Simulation summary

DFT-HSE06 run on HfZrO4 (No. 7), Si_Hf defect, μ_tot(q = 0) = 0 μB, μ_tot(q = -1) = 1 μB, q = -1 in a metastable atomic configuration (remark: it has rearranged away from the named sites; the host also self-traps holes; such energies were too low in their lab check) finished: vertical emission energy if radiative (hole capture at charge -1) = 4.19 eV